{"formula": "cubic K2SnCl6", "sg": "Fm-3m", "xc": "HSE06", "calculated smallest direct gap [eV]": 3.781}
{"formula": "wolframite-type GaTaO4", "sg": "P2/c", "xc": "GGA-PBEsol", "calculated smallest direct gap [eV]": 3.676}